{"formula": "alpha-GaN", "case": "N-Sc pair (N_i–Sc_Ga), charge +1, spin 1, about Cs symmetry, nucleus: Sc with 6 N at 2.03 to 2.64 Å, part of the defect, 2.12 Å from the atom with the most spin", "xc": "PBEsol on HSE06 geometries", "remark": "not checked against measurements", "⁴⁵Sc quadrupolar coupling constant CQ [MHz]": -41.6}
{"formula": "zircon-type HfSiO4", "case": "Ti-Al pair (TiHf–AlSi), +1 charge state, S = 1, near-C1 symmetry", "xc": "DD-PBE0 on HSE06 geometries", "total net spin on aluminum atoms [electrons]": -0.01, "total net spin on hafnium atoms [electrons]": -0.02, "total net spin on oxygen atoms [electrons]": 2.07, "total net spin on silicon atoms [electrons]": -0.01, "total net spin on titanium atoms [electrons]": -0.04}
{"formula": "baddeleyite-type HfO2", "case": "Nb-Mg pair (NbHf–MgHf), charge -2, spin 1/2, about C1 symmetry, nucleus: Mg with 6 O at 2.05 to 2.28 Å, part of the defect, 3.78 Å from the atom with the most spin", "xc": "DFT-HSE06", "remark": "the isotropic part lacks core polarization", "smallest-magnitude principal value of the ²⁵Mg hyperfine tensor [MHz]": -0.86, "²⁵Mg principal hyperfine coupling constant of intermediate magnitude [MHz]": -0.86, "²⁵Mg HFC principal component Aii (largest in magnitude) [MHz]": -1.27}
{"formula": "monoclinic ZrO2", "sg": "P21/c", "case": "Sr on Zr's site next to Ta on Zr's site, in its lowest form at each charge", "xc": "DFT-HSE06", "remark": "not checked against measurements", "trap level Et − Ev (1−/2−) [eV]": 4.96, "pressure dependence of the (-1/-2) level above EV, d(ET − EV)/dP [meV/GPa]": 10, "shift per unit pressure of the (-1/-2) trap depth measured from the conduction band edge, EC − ET [meV/GPa]": -13}